First-principles data

PBEsol predicts that randomly placed interstitial C atoms in NiSi [Pnma] (6.2 per 100 lattice sites, begun on the site that a learned potential chose) (remark: the interstitials may not be on their most stable site; many defects may have changed form on relaxing; a cell changed shape, which a film might not allow) has an rms displacement u$_{rms}$ of atoms from their lattice sites of 0.36 Å, a largest principal strain against the perfect crystal at equal volume (in any cell, uncertain by up to 2 points) of 3.2 %, an average number of silicon atoms coordinating an interstitial of 3.4 and an average number of nickel atoms coordinating an interstitial of 2.1.

r²SCAN on r²SCAN+rVV10 geometries predicts that reacted AlMe3 (split into C2H6Al (on F and O) and CH3 (on Si)) on F-terminated amorphous SiO$_2$ (4.1 F nm⁻²) (coverage 0.69 per nm²) (remark: one small patch, and a learned potential made the glass; the surface is metastable, as it has a lower form; other products may be lower) has an adsorbate-induced vacuum level shift relative to the adsorbate-free surface of -0.49 eV.

HSE06//r²SCAN+rVV10 gives the reaction OH(surface) + HBr(g) → Br(surface) + H2O(g) on hydroxylated monoclinic ZrO$_2$($\bar{1}$11) with a bridging OH coverage of 4.5 per nm², in which 1.5 OH per nm² have been replaced by Br (1.33 nm² cell) (remark: not checked against measurements) an avg. reaction energy, zero to current coverage of -0.72 eV and an avg. reaction energy, initial coverage 0.8 nm⁻², final coverage as stated of -0.69 eV.

RPBE at r²SCAN's lattice gives Mg on Al's site next to interstitial H in alpha-Al2O3 [R-3c] (charge 0, C1 symmetry, local vibrational mode: the 3rd highest of 3, a bend or wag of H across its bond to O) a wave number within the harmonic approximation of 1023 cm-1.

PBE0-D3(BJ) predicts that the gas-phase reaction Si(OtBu)4 → Si(OH)(OtBu)3 + Me2C=CH2 (remark: not checked against measurements) has a heat of reaction at 298 K (ΔH, negative if exothermic) of 70.9 kJ/mol and a reaction entropy ΔS$_r$ (298 K, 1 bar) of 210 J/(mol K).

r²SCAN+rVV10 predicts that a (001)-oriented SrRuO$_3$/P4mm-PbTiO$_3$/SrRuO$_3$ heterostructure with RuO$_2$-terminated electrodes under short-circuit boundary conditions (21 cation planes thick, ending in PbO, cubic perovskite SrRuO3 strained to fit the film, abrupt single-domain model) (remark: not checked against measurements; carriers spilled into the film in r2SCAN+rVV10, so barriers and fields reflect a pinned band edge, not the interface) has a through-thickness electric field in the film (positive along P, negative against it) of -3.4 MV/cm.

HSE06 (partly with r²SCAN force constants) + T-matrix and Boltzmann transport predicts that phosphorus on the gallium site in zinc-blende GaAs (charge +1, 1 unpaired electron, no free-carrier scattering, 1e20 defects/cm³) (remark: the same calculation in r2SCAN missed its lab check on dopants that give free carriers; the defect's scattering is probably a little low; leaves out scattering by the defect's spin or reorientation; from a small supercell, whose images affect the defect strongly) has a κ$_{ph}$ at T = 200 K of 22.5 W/(m·K), a κ$_{ph}$ at T = 400 K of 14.4 W/(m·K) and a κ$_{ph}$ at T = 600 K of 10.6 W/(m·K).

rev-vdW-DF2 gives MoO$_2$I on Mo(110) with 10.7 preadsorbed O atoms per nm² (1.12 nm² cell) (remark: the layer rearranges into a higher form than its reference, and a lower one may exist; the layer has a lower arrangement that the search missed) a shortest Mo_ads–Mo_surf distance of 2.55 Å, a closest I(ads)–Mo(surf) contact of 2.97 Å, a closest O(ads)–Mo(surf) contact of 2.08 Å, a Mo-I bond length of the adsorbed species of 2.67 Å and a longest intra-adsorbate Mo-O bond length of 2.07 Å.